r2SCAN gives the Zn6CaSr5(010) surface (space group Cmmm) (8.0 Å film) a surface formation energy of 0.62 J/m2.
HSE06 gives the Al5Ni2La(010) surface (space group Immm) (14.0 Å film) (remark: doubtful: it includes the strain energy of another functional's geometry) a surface formation energy of 1.69 J/m2.
PBEsol predicts that the Na3Fr2Br5(010) surface (space group C2/m) (9.3 Å film) has a surface formation energy of 0.21 J/m2.
PBEsol gives the (010) surface of AgZnGaSe3 (space group Cm) (8.0 Å film) a surface formation energy of 0.31 J/m2.
Tersoff (force field) predicts that the Si7C(100) surface (space group I-42m) (10.3 Å film) has a surface formation energy of 2.22 J/m2.
MACE-MPA-0 (machine-learned potential) predicts that the Au6SrSi(10-10) surface (space group R-3m) (5.8 Å film) has a surface formation energy of 0.54 J/m2.
HSE06 gives the Zr5CN4(010) surface (space group Immm) (9.1 Å film) (remark: doubtful: it includes the strain energy of another functional's geometry) a surface formation energy of 1.55 J/m2.
HSE06 predicts that the Ag2LaLiP2(10-10) surface (space group P-3m1) (3.7 Å film) (remark: doubtful: it includes the strain energy of another functional's geometry) has a surface formation energy of 1.15 J/m2.
SOGGA predicts that the (110) surface of SrNiIn4 (space group Cmcm) (12.9 Å film) (remark: doubtful: it includes the strain energy of another functional's geometry) has a surface formation energy of 0.95 J/m2.
PBEsol gives the RhV2C(11-20) surface (space group R3m) (5.7 Å film) a surface formation energy of 3.22 J/m2.
MACE-MPA-0+D3(BJ) (machine-learned potential) gives the (010) surface of IrSb2 (space group P21/c) (9.8 Å film) a surface formation energy of 1.47 J/m2.
HISS predicts that the (110) surface of Cd2SnO4 (space group Pbam) (9.7 Å film) (remark: doubtful: it includes the strain energy of another functional's geometry) has a surface formation energy of 1.19 J/m2.
SevenNet-0 (machine-learned potential) predicts that the Ti3HfP2(100) surface (space group I4mm) (5.4 Å film) has a surface formation energy of 1.75 J/m2.
SevenNet-0 (machine-learned potential) gives the WHfO4(100) surface (space group Cmmm) (10.2 Å film) a surface formation energy of 1.12 J/m2.
LDA predicts that the Hg2MgS3(010) surface (space group Imm2) (6.1 Å film) has a surface formation energy of 0.42 J/m2.
optPBE-vdW predicts that the Al5CuCo(11-20) surface (space group R3m) (7.0 Å film) (remark: doubtful: it includes the strain energy of another functional's geometry) has a surface formation energy of 1.25 J/m2.